Simulation summary

We ran DFT-PBEsol on GeSi9 in R3m and found that its a-axis lattice constant is 3.859 angstrom and its unit-cell parameter c is 47.22 angstrom.

As measured, WO2 (P21/c) has a density of 11 g/cm³. We ran DFT-PBEsol on rutile WO2 in P42/mnm and found that its a-axis lattice constant is 4.965 angstrom, its unit-cell parameter c is 2.673 angstrom, its crystal density is 10.88 g/cc, its avg. NN distance rNN is 1.968 angstrom and its minimum nearest-neighbour distance is 1.968 angstrom.